First-principles data

Within HSE06@PBE, YGa₂N₃ (Cm) (at 7.5 GPa) is found to have a computed smallest direct gap of 2.735 eV. MnCoPd (I4mm) was studied in PET-OMat-S (machine-learned potential), where its volume equals 13.4 Å³/atom. CoCuAl₃ (P3m1) (-2% biaxial strain in the (11-20) plane) was studied in EAM (force field), where its volume equals 15.6 Å³/atom. Within GGA-PBEsol, ZrGeSi₂O₈ (C2) (C2 order with 50% unlike pairs) is found to have a volume of 17.1 Å³/atom.